Simulation summary

DFT (PBEsol) run on HfCuSn (P63/mmc) finished: mean atomic volume = 17.8 Å^3/atom
PBEsol+SOC run on ZrCoNiCu (Pmmm) finished: calculated band-gap energy = 0.00 eV